- Si₄₀O₄₀N₁₈C₁₀H₁₄ model of amorphous SiOCN with 11 at.% hydrogen, reaction Si-O + H2O → Si-OH + H-O of one molecule with one Si-O bond, in the product state for one 1.65 Å bond selected for its low-energy transition state, attacked Si coordinated to 2 O and 2 N, leaving O to 2 Si at 134° to that bond: r²SCAN+rVV10 (remark: the glass is a bond-switching model) Bader charge on the attacked Si atom 3.19 e, leaving O Bader charge -1.49 e, Bader effective charge of the O atom originating from the molecule -1.48 e, QTAIM charge of the transferred H atom 0.68 e
- fluorine-doped silicate glass (SiOF) with 7 at% F (Si₃₆F₈O₆₈ supercell), reaction Si-F + NH3 → Si-NH2 + HF of one molecule with one Si-F bond, at one 1.58 Å bond picked as typical, with the attacked Si bonded to F at 1.58, O at 1.60, O at 1.62 and O at 1.62 Å, and the leaving F to 1 Si, in the product: r²SCAN+rVV10 (remark: the glass is a bond-switching model) Bader charge on the attacked Si atom 3.24 e, Bader effective charge of the N atom originating from the molecule -1.65 e
- amorphous silicon oxycarbide with 9% C and no H (modelled as Si42C10O64), reaction Si-O + H2 → Si-H + H-O of one molecule with one Si-O bond, at one 1.67 Å bond picked for a low transition state, with the attacked Si bonded to 4 O, and the leaving O to 2 Si at an angle of 158° to the bond, before the molecule comes: r²SCAN+rVV10 (remark: the glass is a bond-switching model) Bader charge on the attacked Si atom 3.26 e, leaving O Bader charge -1.63 e
- hydrogenated amorphous silicon carbonitride (SiCN:H) with 39% H (modelled as Si36N22C28H54), reaction Si-CH3 + CH3OH → Si-OCH3 + CH4 of one molecule with one Si-CH3 bond, at one 1.86 Å bond picked as typical, with the attacked Si bonded to 3 N and 1 C, and the leaving C to 3 H and 1 Si at angles of 109°, 112° and 113° to the bond, before the molecule comes: r²SCAN+rVV10 (remark: the glass is a bond-switching model) Bader charge on the attacked Si atom 3.03 e, leaving C Bader charge -0.72 e
- a-Si₂N₂O, reaction Si-N + HF → Si-F + H-N of one molecule with one Si-N bond, at one 1.76 Å bond picked for a low product, with the attacked Si bonded to 2 O and 2 N, and the leaving N to 3 Si at angles of 116° and 130° to the bond, in the product: r²SCAN+rVV10 (remark: a learned potential made the glass; the molecule splits at another bond first; the attacked bond doesn't fully break) Bader charge on the attacked Si atom 3.24 e, leaving N Bader charge -1.98 e, Bader effective charge of the F atom originating from the molecule -0.87 e, QTAIM charge of the transferred H atom 0.45 e
- methyl-terminated OSG (SiCOH) with Me/Si ≈ 0.33 (Si₃₀C₁₀O₅₅H₃₀ cell), reaction Si-O + HF → Si-F + H-O of one molecule with one Si-O bond, at one 1.64 Å bond picked for a low transition state, with the attacked Si bonded to 3 O and 1 C, and the leaving O to 2 Si at an angle of 124° to the bond, before the molecule comes: r²SCAN+rVV10 (remark: the glass is a bond-switching model) Bader charge on the attacked Si atom 3.15 e, leaving O Bader charge -1.63 e
- a-Si₃N₄, reaction Si-N + H2 → Si-H + H-N of one molecule with one Si-N bond, in the pre-reactive complex formed at one typical 1.74 Å bond, where the Si to be attacked has 4 N neighbours in the host and the leaving N binds 3 Si at 109° and 130° to that bond: r²SCAN+rVV10 (remark: a learned potential made the glass) Bader charge on the attacked Si atom 3.10 e, leaving N Bader charge -2.31 e, net Bader charge on the reacting molecule's attacking H 0.01 e, QTAIM charge of the transferred H atom -0.05 e
- porous OSG (SiCOH) network of composition Si₂₇C₁₈O₄₅H₅₄ with three Si atoms for every two methyl groups, reaction Si-CH3 + HCl → Si-Cl + CH4 of one molecule with one Si-CH3 bond, pre-reactive complex, one typical scissile bond (1.84 Å), attack at Si bearing 3 O and 1 C, leaving-group C attached to 3 H and 1 Si at 111°, 111° and 112° to the scissile bond: r²SCAN+rVV10 (remark: the glass is a bond-switching model) Bader charge on the attacked Si atom 3.17 e, leaving C Bader charge -0.77 e, Bader effective charge of the Cl atom originating from the molecule -0.40 e, QTAIM charge of the transferred H atom 0.38 e
- a-SiC:H (42 at.% H, Si₄₀C₄₄H₆₀), reaction Si-CH3 + NH3 → Si-NH2 + CH4 of one molecule with one Si-CH3 bond, at one 1.86 Å bond picked for a low product, with the attacked Si bonded to 4 C, and the leaving C to 3 H and 1 Si at angles of 107°, 113° and 114° to the bond, before the molecule comes: r²SCAN+rVV10 (remark: the glass is a bond-switching model) Bader charge on the attacked Si atom 2.75 e, leaving C Bader charge -0.76 e
- a-HfSiO₄, reaction Si-O + H2O → Si-OH + H-O of one molecule with one Si-O bond, at one 1.65 Å bond picked for a low transition state, with the attacked Si bonded to 4 O, and the leaving O to 1 Si and 2 Hf at angles of 102° and 127° to the bond, before the molecule comes: r²SCAN+rVV10 (remark: a learned potential made the glass) Bader charge on the attacked Si atom 3.24 e, leaving O Bader charge -1.50 e
- amorphous SiO₂ network averaging 1/6 OH group per Si atom (model stoichiometry Si₃₆O₇₅H₆), reaction Si-OH + H2O → Si-OH + H2O of one molecule with one Si-OH bond, at one 1.62 Å bond picked as typical, with the attacked Si bonded to 4 O, and the leaving O to 1 H and 1 Si at an angle of 118° to the bond, at the transition state: r²SCAN+rVV10 (remark: the glass is a bond-switching model; the highest of 2 saddles) Bader charge on the attacked Si atom 3.26 e, leaving O Bader charge -1.43 e, Bader effective charge of the O atom originating from the molecule -1.36 e, QTAIM charge of the transferred H atom 0.67 e
- organosilica glass (SiCOH) with equimolar CH3 and Si (model composition Si₂₂C₂₂O₃₃H₆₆), reaction Si-CH3 + H2O → Si-OH + CH4 of one molecule with one Si-CH3 bond, before the molecule arrives at one representative 1.84 Å Si–C bond, attacked Si coordinated by 3 O and 1 C, leaving C by 3 H and 1 Si at 111°, 111° and 111° to that bond: r²SCAN+rVV10 (remark: the glass is a bond-switching model) Bader charge on the attacked Si atom 3.16 e, leaving C Bader charge -0.76 e